Calculations on ordered Ta0.5Nb0.5B2 in Immm with DFT (PBE) yield a mean separation ⟨d⟩ between niobium and its 12 closest neighbors of 2.445 Å.
Calculations on Ti4Ta2NbVSi8 in Cmmm with DFT (PBE) yield a mean separation ⟨d⟩ between niobium and its 12 closest neighbors of 2.813 Å.